The reaction OH* + triazole → C2H2N3* + H2O (triazole = 1,2,4-triazole) on amorphous Al2O3 with 7.2 OH per nm² (1.11 nm² cell) was studied in HSE06-D3(BJ)//r2SCAN+rVV10 (remark: r2SCAN+rVV10 missed its lab check on barriers; a lower path may exist; one patch of a glass that a learned potential made; other bonds change too; the slab has a lower form), where its transition-state energy relative to the separated reactants equals -0.53 eV.

Ti on Si's site next to interstitial N in 4H-SiC (P63mc) (4H polytype, charge -1, Cs symmetry, atom: the defect's N, with 1 C, 1 Si and 1 Ti as neighbours) was studied in r2SCAN, where its maximum eigenvalue of the atom's 3×3 on-site Hessian block (all other atoms frozen) equals 74.9 eV/Å², its on-site force constant along the intermediate principal axis (all other atoms fixed) equals 29.1 eV/Å² and its on-site IFC (softest axis, other atoms fixed) equals 4.67 eV/Å².